formula  system  method  result
gaseous Cu(NH2)2  name: diamidocopper  ωB97M-V//ωB97X-D3(BJ)  Cu 3d share of the extra electron's orbital in the relaxed anion 52 %; N 2p share of the extra electron's orbital in the relaxed anion 29 %; Cu 4s share of the extra electron's orbital in the relaxed anion 16 %; root-mean-square radius of the extra electron's orbital in the relaxed anion 1.5 Å
gaseous CuH(dmap)  name: (1-dimethylamino-2-propoxo)hydridocopper  ωB97M-V//ωB97X-D3(BJ)  Cu 3d share of the extra electron's orbital in the relaxed anion 57 %; Cu 4s share of the extra electron's orbital in the relaxed anion 22 %; H 1s share of the extra electron's orbital in the relaxed anion 6 %; O 2p share of the extra electron's orbital in the relaxed anion 6 %; N 2p share of the extra electron's orbital in the relaxed anion 5 %; root-mean-square radius of the extra electron's orbital in the relaxed anion 1.5 Å